According to DFT (r2SCAN), Ge3P4 in P-43m, No. 215 has a calculated minimum direct energy gap of 0.462 eV. According to HISS+SOC, RbZn2I5 in C2 has a calculated minimum direct energy gap of 4.150 eV and a hole effective mass (harmonic mean over directions) of 0.869 mₑ. According to DFT (r2SCAN), MgCdZnTe3 in P63mc has a calculated minimum direct energy gap of 1.492 eV. According to hybrid DFT (HSE06), β-moly disilicide has a calculated minimum direct energy gap of 1.131 eV. At the hybrid DFT (HSE06) level, dizinc stannate in C2/m, No. 12 shows a calculated minimum direct energy gap of 3.020 eV. At the B3PW91 level, CsNaMg2P2 in P4mm shows a calculated minimum direct energy gap of 2.363 eV. At the DD-RSH-CAM level, Cs2GeCl5Br in I4mm, No. 107 shows a calculated minimum direct energy gap of 4.801 eV. According to PBEsol0, K2Zn2STeSe in Cm, No. 8 (at the lattice parameters of K2Cd2STeSe) has a calculated minimum direct energy gap of 2.959 eV. According to DFT (r2SCAN), TlGaO2 in Ima2, No. 46 has a calculated minimum direct energy gap of 2.845 eV. According to DFT (LDA), Pb6Cd4Se4TeS5 in Pm (-4.5% uniaxial strain along [100]) has a calculated minimum direct energy gap of 0.406 eV. At the DFT (r2SCAN) level, C51H33Cl3O4S4 in P1, No. 1 (at a pressure of 2 GPa) shows a calculated minimum direct energy gap of 2.730 eV. At the DD-r2SCANH level, La2GeBr2 in R-3m (on the lattice of La2SnBr2) shows a calculated minimum direct energy gap of 1.447 eV. At the mBJ level, Ga5NPAs3 in Imm2, No. 44 shows a calculated minimum direct energy gap of 0.966 eV. According to r2SCAN+D3(BJ), C18H10Br2N2 in P2_1/c, No. 14 has a calculated minimum direct energy gap of 2.361 eV. According to GLLB-SC, (pentafluorophenyl)silver(I) in Cmcm, No. 63 (strained +3.38% in shear between [001] and [100]) has a calculated minimum direct energy gap of 5.045 eV. According to hybrid DFT (HSE06), ordered Ba0.5Sr0.5PbSe2 in P2/m, No. 10 has a calculated minimum direct energy gap of 2.141 eV.